DFT results

Within PET-MAD-S 1.6 (machine-learned potential), NbP (space group Fm-3m) is found to have an energy relative to the I41md structure of 458.6 meV/atom.